Relaxed structures from a DFT study of Tc on Cd's site in CdTe (F-43m)

They can include metastable forms and reference structures, such as a clean host or a free molecule. Learned potentials proposed many of the starting structures, and made any amorphous part.

A periodic cell (Cd107TcTe108, charge +1, net moment 4 μB), relaxed in HSE06:
216
Lattice="0 0 19.6721 0 19.6724 0 -19.6724 0 0" pbc="T T T"
Tc -19.669 -0.001 0.001
Cd -6.546 0.001 -0.001
Cd -9.836 3.27 0
Cd -3.217 3.274 0.008
Cd -13.133 6.532 0.006
Cd -0.001 6.595 0
Cd -16.383 9.836 0
Cd -9.836 9.837 0.001
Cd -3.289 9.836 0
Cd -6.538 13.142 0.005
Cd 0.001 13.076 0.001
Cd -16.454 16.4 0.014
Cd -9.836 16.402 0
Cd -13.126 19.67 0.002
Te -18.222 1.62 1.635
Te -11.485 1.634 1.634
Te -4.865 1.625 1.62
Te -14.801 4.881 1.633
Te -8.183 4.899 1.634
Te -1.64 4.955 1.643
Te -18.027 8.208 1.644
Te -11.477 8.177 1.63
Te -4.932 8.201 1.635
Te -14.739 11.47 1.635
Te -8.194 11.496 1.63
Te -1.644 11.463 1.644
Te -18.03 14.714 1.644
Te -11.488 14.773 1.634
Te -4.868 14.794 1.632
Te -14.806 18.048 1.624
Te -8.186 18.039 1.633
Te -1.438 18.048 1.624
Cd -9.836 0 3.27
Cd -3.212 0.021 3.265
Cd -13.126 3.271 3.272
Cd -6.531 3.266 3.265
Cd -9.83 6.544 3.27
Cd -16.39 6.568 3.278
Cd -3.302 6.581 3.289
Cd -13.097 9.83 3.275
Cd -6.574 9.843 3.274
Cd 0 9.836 3.289
Cd -16.369 13.089 3.291
Cd -9.841 13.129 3.27
Cd -3.281 13.106 3.276
Cd -13.14 16.406 3.266
Cd -6.545 16.403 3.27
Cd -16.454 19.658 3.272
Cd -0.068 3.364 3.361
Cd -19.595 16.31 3.363
Te -14.796 1.633 4.886
Te -8.182 1.633 4.899
Te -18.022 4.937 4.938
Te -11.479 4.905 4.905
Te -4.92 4.916 4.916
Te -14.744 8.195 4.914
Te -8.203 8.193 4.911
Te -1.644 8.201 4.923
Te -18.028 11.47 4.924
Te -11.467 11.48 4.911
Te -4.926 11.478 4.913
Te -1.648 14.737 4.935
Te -14.751 14.754 4.918
Te -8.19 14.769 4.904
Te -11.488 18.038 4.899
Te -4.868 18.041 4.879
Te -1.636 1.644 4.956
Te -18.03 18.028 4.959
Cd -13.13 0.005 6.534
Cd -9.83 3.269 6.543
Cd -9.841 16.403 6.543
Cd -6.538 19.667 6.53
Cd 0.001 -0.001 6.596
Cd -16.389 3.277 6.568
Cd -3.301 3.29 6.581
Cd -13.105 6.552 6.553
Cd -6.567 6.557 6.556
Cd -0.007 6.573 6.572
Cd -16.382 9.832 6.56
Cd -9.836 9.836 6.555
Cd -3.289 9.84 6.558
Cd -19.664 13.101 6.571
Cd -13.104 13.115 6.557
Cd -6.566 13.12 6.552
Cd -16.369 16.381 6.583
Cd -3.281 16.396 6.566
Te -18.027 1.644 8.209
Te -11.476 1.63 8.179
Te -4.931 1.635 8.2
Te -14.744 4.914 8.196
Te -8.203 4.912 8.192
Te -1.644 4.923 8.201
Te -18.026 8.2 8.201
Te -11.473 8.194 8.194
Te -4.926 8.196 8.194
Te -14.745 11.477 8.196
Te -8.198 11.479 8.194
Te -1.645 11.473 8.199
Te -18.028 14.748 8.202
Te -11.467 14.761 8.192
Te -4.926 14.759 8.194
Te -14.739 18.037 8.202
Te -8.194 18.042 8.177
Te -1.644 18.028 8.209
Cd -16.383 0 9.836
Cd -9.836 -0.001 9.835
Cd -3.289 0 9.836
Cd -13.099 3.274 9.831
Cd -6.575 3.275 9.841
Cd 0 3.289 9.836
Cd -16.383 6.559 9.834
Cd -9.837 6.555 9.836
Cd -3.29 6.56 9.838
Cd -13.108 9.836 9.836
Cd -6.564 9.837 9.836
Cd 0 9.837 9.835
Cd -16.382 13.112 9.84
Cd -9.836 13.117 9.836
Cd -3.289 13.114 9.832
Cd -13.097 16.397 9.842
Cd -6.574 16.398 9.829
Cd 0 16.383 9.836
Te -14.742 1.635 11.474
Te -8.197 1.631 11.493
Te -1.645 1.645 11.464
Te -18.029 4.922 11.472
Te -11.47 4.911 11.48
Te -4.929 4.915 11.475
Te -14.746 8.194 11.478
Te -8.2 8.195 11.477
Te -1.646 8.201 11.471
Te -18.026 11.471 11.472
Te -11.473 11.478 11.478
Te -4.926 11.478 11.476
Te -1.644 14.749 11.472
Te -14.744 14.758 11.477
Te -8.203 14.762 11.48
Te -18.027 18.028 11.464
Te -11.477 18.042 11.495
Te -4.932 18.037 11.472
Cd -6.543 0.005 13.137
Cd -0.001 0 13.077
Cd -16.374 3.288 13.094
Cd -9.844 3.27 13.128
Cd -3.285 3.279 13.103
Cd -19.666 6.573 13.099
Cd -13.107 6.556 13.117
Cd -6.568 6.553 13.119
Cd -16.383 9.838 13.114
Cd -9.837 9.836 13.117
Cd -3.29 9.834 13.112
Cd -13.105 13.119 13.12
Cd -6.567 13.117 13.116
Cd -0.007 13.1 13.1
Cd -16.39 16.395 13.104
Cd -9.83 16.403 13.129
Cd -3.301 16.384 13.091
Cd -13.133 19.667 13.14
Te -18.038 1.643 14.721
Te -1.652 4.939 14.733
Te -18.029 8.2 14.75
Te -1.644 11.471 14.749
Te -18.022 14.735 14.735
Te -1.64 18.03 14.718
Te -11.49 1.633 14.774
Te -4.878 1.635 14.785
Te -14.754 4.915 14.757
Te -8.195 4.906 14.766
Te -11.47 8.192 14.761
Te -4.929 8.197 14.757
Te -14.744 11.476 14.759
Te -8.203 11.481 14.761
Te -11.479 14.768 14.768
Te -4.92 14.756 14.756
Te -14.801 18.039 14.791
Te -8.183 18.039 14.773
Cd -19.616 3.359 16.313
Cd -0.068 16.312 16.308
Cd -16.462 0.015 16.405
Cd -9.836 0 16.402
Cd -13.143 3.265 16.408
Cd -6.548 3.273 16.399
Cd -9.844 6.544 16.402
Cd -16.374 6.578 16.384
Cd -3.285 6.569 16.393
Cd -13.099 9.841 16.398
Cd -6.575 9.831 16.397
Cd 0 9.836 16.383
Cd -16.389 13.104 16.395
Cd -9.83 13.129 16.403
Cd -3.301 13.092 16.382
Cd -13.126 16.401 16.401
Cd -6.531 16.407 16.406
Cd -3.217 19.665 16.399
Te -8.187 1.634 18.038
Te -1.461 1.625 18.047
Te -11.49 4.898 18.039
Te -4.878 4.888 18.037
Te -18.038 4.951 18.029
Te -14.742 8.198 18.038
Te -8.197 8.179 18.041
Te -1.645 8.208 18.028
Te -18.027 11.463 18.028
Te -11.476 11.493 18.042
Te -4.931 11.473 18.038
Te -1.636 14.717 18.028
Te -14.796 14.786 18.039
Te -8.182 14.774 18.039
Te -11.485 18.038 18.038
Te -4.865 18.053 18.047
Te -14.808 1.62 18.052
Te -18.222 18.038 18.052
Cd -16.461 3.267 19.657
Cd -6.543 6.535 19.667
Cd -13.13 13.138 19.667
Cd -3.212 16.407 19.651

A periodic cell (Cd107TcTe108, net moment 5 μB), relaxed in HSE06:
216
Lattice="0 0 19.6721 0 19.6724 0 -19.6724 0 0" pbc="T T T"
Cd -13.115 0 0
Cd -6.558 0 0
Tc 0.002 -0.001 0.001
Cd -16.397 3.276 0.002
Cd -9.836 3.279 0
Cd -13.116 6.557 0
Cd -6.556 6.556 0
Cd 0 6.558 0
Cd -16.394 9.837 0
Cd -9.836 9.836 0
Cd -3.279 9.836 0
Cd -13.116 13.116 0
Cd -6.556 13.116 0
Cd 0 13.115 0
Cd -9.836 16.394 0
Cd -3.276 16.397 0.002
Te -18.05 1.623 1.622
Te -11.475 1.639 1.64
Te -4.916 1.638 1.638
Te -14.756 4.916 1.64
Te -8.196 4.917 1.64
Te -1.638 4.916 1.638
Te -18.033 8.197 1.64
Te -11.476 8.196 1.639
Te -4.917 8.196 1.64
Te -14.755 11.476 1.64
Te -8.196 11.476 1.639
Te -1.639 11.475 1.64
Te -18.034 14.757 1.638
Te -11.476 14.755 1.64
Te -4.916 14.756 1.64
Te -14.756 18.034 1.638
Te -8.197 18.033 1.64
Te -1.622 18.051 1.622
Cd -16.397 0.003 3.275
Cd -9.836 0 3.279
Cd -19.67 3.277 3.276
Cd -13.115 3.279 3.278
Cd -6.556 3.278 3.278
Cd -16.394 6.558 3.278
Cd -9.836 6.558 3.278
Cd -3.277 6.556 3.277
Cd -13.115 9.837 3.278
Cd -6.557 9.836 3.278
Cd 0 9.836 3.279
Cd -16.395 13.117 3.277
Cd -9.837 13.115 3.278
Cd -3.279 13.115 3.278
Cd -13.117 16.395 3.277
Cd -6.558 16.394 3.278
Cd -0.003 16.397 3.276
Cd -3.276 19.67 3.275
Te -14.756 1.64 4.917
Te -8.196 1.639 4.918
Te -1.638 1.638 4.916
Te -18.032 4.916 4.917
Te -11.475 4.918 4.918
Te -4.917 4.918 4.918
Te -14.754 8.197 4.918
Te -8.196 8.197 4.918
Te -1.639 8.196 4.918
Te -18.033 11.476 4.918
Te -11.475 11.476 4.918
Te -4.918 11.475 4.918
Te -14.755 14.755 4.918
Te -8.197 14.754 4.918
Te -1.639 14.756 4.917
Te -18.034 18.035 4.916
Te -11.476 18.033 4.918
Te -4.916 18.033 4.917
Cd -13.116 0 6.556
Cd -6.556 0 6.556
Cd 0 0 6.557
Cd -16.394 3.279 6.557
Cd -9.836 3.279 6.557
Cd -3.278 3.278 6.556
Cd -13.115 6.558 6.557
Cd -6.557 6.557 6.557
Cd 0 6.557 6.556
Cd -16.394 9.837 6.557
Cd -9.836 9.836 6.557
Cd -3.278 9.836 6.557
Cd -13.115 13.116 6.557
Cd -6.557 13.115 6.557
Cd 0 13.116 6.556
Cd -16.395 16.396 6.555
Cd -9.837 16.394 6.557
Cd -3.279 16.394 6.557
Te -18.033 1.639 8.197
Te -11.476 1.639 8.197
Te -4.917 1.639 8.196
Te -14.754 4.918 8.197
Te -8.196 4.918 8.197
Te -1.639 4.917 8.196
Te -18.033 8.196 8.196
Te -11.475 8.197 8.197
Te -4.918 8.197 8.197
Te -14.754 11.476 8.197
Te -8.196 11.476 8.197
Te -1.639 11.476 8.197
Te -18.033 14.755 8.196
Te -11.475 14.754 8.197
Te -4.918 14.754 8.197
Te -14.755 18.033 8.196
Te -8.196 18.033 8.196
Te -1.639 18.033 8.197
Cd -16.394 0 9.836
Cd -9.836 0 9.836
Cd -3.279 0 9.836
Cd -13.115 3.279 9.836
Cd -6.557 3.279 9.836
Cd 0 3.279 9.836
Cd -16.394 6.558 9.836
Cd -9.836 6.558 9.836
Cd -3.278 6.557 9.836
Cd -13.115 9.836 9.836
Cd -6.557 9.836 9.836
Cd 0 9.836 9.836
Cd -16.394 13.115 9.836
Cd -9.836 13.115 9.836
Cd -3.278 13.115 9.836
Cd -13.115 16.394 9.836
Cd -6.557 16.394 9.836
Cd 0 16.394 9.836
Te -14.754 1.639 11.476
Te -8.196 1.639 11.476
Te -1.639 1.639 11.475
Te -18.033 4.918 11.476
Te -11.475 4.918 11.476
Te -4.917 4.918 11.476
Te -14.754 8.197 11.476
Te -8.196 8.197 11.476
Te -1.639 8.196 11.476
Te -18.033 11.476 11.476
Te -11.475 11.476 11.476
Te -4.918 11.476 11.476
Te -14.754 14.754 11.476
Te -8.196 14.754 11.476
Te -1.639 14.755 11.476
Te -18.033 18.033 11.475
Te -11.476 18.033 11.476
Te -4.917 18.033 11.476
Cd -13.116 0 13.116
Cd -6.556 0 13.116
Cd 0 0 13.114
Cd -16.395 3.278 13.116
Cd -9.836 3.279 13.115
Cd -3.279 3.279 13.115
Cd -13.115 6.557 13.115
Cd -6.557 6.557 13.115
Cd 0 6.556 13.116
Cd -16.394 9.836 13.115
Cd -9.836 9.836 13.115
Cd -3.278 9.837 13.115
Cd -13.115 13.115 13.115
Cd -6.557 13.116 13.115
Cd 0 13.116 13.116
Cd -16.394 16.394 13.114
Cd -9.836 16.394 13.115
Cd -3.278 16.395 13.116
Te -18.034 1.638 14.756
Te -11.476 1.639 14.755
Te -4.916 1.639 14.756
Te -14.755 4.918 14.755
Te -8.196 4.918 14.755
Te -1.639 4.916 14.756
Te -18.033 8.196 14.755
Te -11.475 8.197 14.755
Te -4.917 8.197 14.754
Te -14.754 11.475 14.754
Te -8.196 11.476 14.755
Te -1.639 11.476 14.755
Te -18.033 14.756 14.756
Te -11.475 14.754 14.755
Te -4.917 14.755 14.755
Te -14.756 18.033 14.756
Te -8.196 18.033 14.755
Te -1.638 18.034 14.756
Cd -16.397 -0.002 16.396
Cd -9.836 0 16.393
Cd -3.275 0.003 16.397
Cd -13.116 3.278 16.394
Cd -6.557 3.279 16.394
Cd -0.002 3.276 16.396
Cd -16.395 6.556 16.395
Cd -9.836 6.558 16.394
Cd -3.279 6.558 16.394
Cd -13.115 9.836 16.394
Cd -6.557 9.836 16.394
Cd 0 9.836 16.393
Cd -16.394 13.115 16.394
Cd -9.836 13.115 16.394
Cd -3.278 13.117 16.395
Cd -19.67 16.396 16.396
Cd -13.115 16.394 16.394
Cd -6.556 16.395 16.394
Te -14.756 1.638 18.034
Te -8.197 1.639 18.033
Te -18.034 4.916 18.034
Te -11.476 4.918 18.033
Te -4.916 4.916 18.033
Te -14.755 8.196 18.033
Te -8.196 8.196 18.034
Te -1.639 8.197 18.033
Te -18.033 11.475 18.033
Te -11.476 11.476 18.033
Te -4.917 11.476 18.033
Te -14.756 14.756 18.033
Te -8.196 14.755 18.033
Te -1.638 14.756 18.034
Te -11.475 18.033 18.033
Te -4.916 18.034 18.034
Te -18.05 18.05 18.05
Te -1.62 1.621 18.052
Cd -3.275 3.275 19.669
Cd -16.397 16.397 19.669
